| Crystal | Space group | Theory | Remark | K/G | Longitudinal wave velocity [km/s] | Shear wave velocity [km/s] | Mean sound speed [km/s] | Debye temperature (Θ$_{D}$) [K] | Minimum lattice thermal conductivity κ$_{min}$ [W m⁻¹ K⁻¹] |
|---|---|---|---|---|---|---|---|---|---|
| tetragonal AcCuOS | P4/nmm | r²SCAN | - | 2.13 | 4.22 | 2.27 | 2.53 | 287 | 0.71 |
| Sr2Cu3P4 | Ibam | r²SCAN | metallic, and in good metals electrons carry most of the heat | 1.66 | 5.39 | 3.11 | 3.46 | 391 | 0.93 |
| Zn(AsF6)F | Imma | r²SCAN | - | 1.32 | 3.21 | 1.97 | 2.18 | 268 | 0.68 |
| Ag3ZnIn2 | C2/c | r²SCAN | metallic, and in good metals electrons carry most of the heat | 3.17 | 3.47 | 1.63 | 1.84 | 205 | 0.53 |